First-principles data

Pb3STe2 (P-3m1) | HSE06 | volume 31.7 Å³ per atom
AgPN2 (I-42d) | HSE06 | calculated band gap 3.40 eV
BaAl2O4 (P6_322), [1-100], [0001] shear strain component = +3.6% | rigid-ion Morse (force field) | energy relative to the unstrained cell 0.365 meV/atom | shear stress 0.252 GPa
Cs2Sn2Cl5I (Amm2), under biaxial strain of -2% in the (001) plane | PBEsol | volume 34.7 Å³ per atom
KCd2InSe4 (I-42m), under biaxial strain of +3% in the (001) plane | WC (remark: doubtful: it relaxed to a cell whose proportions differ from the given one's by over 8%) | energy relative to the unstrained cell 4.788 meV/atom | mean in-plane stress, positive in tension 1.093 GPa
Cs2CoS2F (P-3m1), uniaxial strain ∥ [0001]: +0.75% | PBEsol (remark: doubtful) | mean electronic relative permittivity 9.425 | long-wavelength refractive index (mean over directions) 3.070
HgZnTe2 (R3m) | Stillinger-Weber (force field) | lowest optical phonon at the zone centre (negative if imaginary) 28.99 cm⁻¹
TaGe2 (I4/mmm) | LDA | energy of formation -0.28 eV per atom